DFT results

a-InGaZnO<sub>4</sub> at a low density of 4.75 g/cm³, O atom (bonded to 1 In and 3 Zn at 1.97 to 2.12 Å), quenched sample no. 2, free of defects by LAK on r2SCAN geometries (remark: such values missed their lab check; a learned potential made the glass) → quadrupole coupling C_Q of ¹⁷O -2.11 MHz